## monoclinic Sn2Ge3Te5(0 1 0) surface (Cm, #8), 6.4 Å slab
PBEsol results
electron affinity: 4.30 eV

## rhombohedral Ge2Te3(11-20) surface (R-3m, #166), 4.1 Å slab
WC results
computed band gap: 0.00 eV

## tetragonal Ag2RuSc3 (P4/mmm, #123), neutral V_{Ru}, 24-atom simulation cell
SG4 results
density of states within about 0.4 eV of the Fermi level: 0.836 states/eV per atom

## trigonal HfGa2CdO6(10-10) surface (P-3m1, #164), 5.9 Å slab
HSE06 results
computed smallest direct gap: 3.126 eV

## orthorhombic GaAlHg4Cu10 (Cmmm, #65)
HISS results
volume: 14.4 Å³ per atom

## monoclinic TaZr3Se7Te (Cm, #8)
HSE06+D3(BJ) results
remark: doubtful: it includes the strain energy of another functional's geometry
energy of formation: -1.28 eV per atom

## orthorhombic TiSbTe(1 0 0) surface (Immm, #71), 11.1 Å slab
HSE06 results
remark: doubtful: it includes the strain energy of another functional's geometry
surface energy: 1.03 J/m²

## LiNbO3-type ZnTiO3 (R3c), C substituting for Zn, 1 in 8
r²SCAN results
substitution energy: 5.19 eV

## rhombohedral Sn2Pd4ScMg(11-20) surface (R-3m, #166), 6.8 Å slab
HSE06 results
work function: 4.28 eV

## Y5NiAu4 (P4/mmm), (110) surface, 5.0 Å film
PBEsol results
density of states within about 0.2 eV of the Fermi level: 0.992 states/eV per atom

## tetragonal Zn2Ni4Ti5Hf (I4/mmm, #139)
r²SCAN results
volume: 14.4 Å³ per atom

## ZnGaAsS (R3m), (11-20) surface, 5.9 Å film
r²SCAN+D3(BJ) results
ionization potential: 5.71 eV

## orthorhombic AgRbH2Br4(0 1 0) surface (I222, #23), 12.1 Å slab
HSE06 results
surface energy: 0.03 J/m²

## tetragonal SnSr2O4 (P42/ncm, #138), Cr_{Sn}, 1/4 substitution
HSE06 results
computed gap between filled and empty levels: 2.472 eV
net spin moment of the cell: 2 μB
largest spin moment on one atom: 1.806 μB

## Cd2Hg2ZnS5 (I-4m2)
SevenNet-l3i5+D3(BJ) (machine-learned potential) results
volume: 24.3 Å³ per atom

## orthorhombic Zn4HgSTe4 (F222, #22)
PBEsol results
median energy of the optical transitions: 3.933 eV

## chalcopyrite SnCdAs2, Pb_{Sn}, 1/10 substitution
HISS+SOC results
remark: doubtful
computed widest gap near the Fermi level: 0.423 eV
computed gap between filled and empty levels: 0.423 eV
expt.: undoped SnCdAs2 (chalcopyrite, I-42d): band gap 0.26 eV

## triclinic Pd3Co4FeB8 (P1, #1)
r²SCAN results
remark: doubtful: it includes the strain energy of another functional's geometry
energy of formation: -0.07 eV per atom

## tetragonal CoTi4Ge3(1 0 1) surface (I4/mcm, #140), 4.4 Å slab
r²SCAN results
mean distance to the nearest neighbour: 2.465 Å
distance between the film's outermost nuclei: 3.047 Å
shortest distance between two atoms: 2.289 Å

## tetragonal In3SbSe2 (I4/mmm, #139), neutral In_{Se}, pure-element reservoirs, 30-atom supercell
r²SCAN results
defect formation energy: 1.37 eV

## CaCo2B2N (I4/mmm), Se substituting for N, 1 in 5
PBEsol results
density of states within about 0.4 eV of the Fermi level: 0.697 states/eV per atom
spin polarisation near the Fermi level: -5.25 %
net spin moment of the cell: 0.414 μB
largest spin moment on one atom: 0.100 μB

## tetragonal Al2Hf3(1 0 0) surface (P42/mnm, #136), 3.7 Å slab
PET-MAD-S 1.6 (machine-learned potential) results
surface energy: 2.13 J/m²

## trigonal CdPb2I6 (P-31m, #162), two-dimensional crystal, 2-layer
LDA results
computed smallest direct gap: 2.413 eV

## trigonal ZnMnBaF6 (P312, #149), neutral Xe_{i}, 27-atom simulation cell
PBEsol results
net spin moment of the cell: 15 μB
largest spin moment on one atom: 4.421 μB